monoclinic ordered Sc₂S₀.₅Te₂.₅ [No. 12] by HSE06 hybrid DFT (remark: doubtful: it includes the strain energy of another functional's geometry) -> E_f -1.47 eV per atom
rhombohedral Mn₂Cr₃AlSe₈ [No. 166], As_{Se} defect (next to 3 Cr and 1 Mn), 1 in 16 by r2SCAN meta-GGA -> a 7.525 angstrom, cell length c 18.47 angstrom, mean dopant–neighbour distance over the 4 closest atoms 2.522 angstrom, volumetric strain based on volume per atom -0.546 %
PtZn4Ag4 [Cm] by r2SCAN meta-GGA -> avg. distance from Zn to its 12 NNs 2.844 angstrom, avg. distance from Ag to its 12 NNs 2.845 angstrom
monoclinic Cu₇Al₃ [No. 12], (1 1 0)-oriented surface, 7.1 Å film by DFT (PBEsol) -> average nearest-neighbor distance ⟨dNN⟩ 2.462 angstrom, height difference between the highest and lowest nuclei in the film 6.333 angstrom, minimum atomic pair distance r_min 2.335 angstrom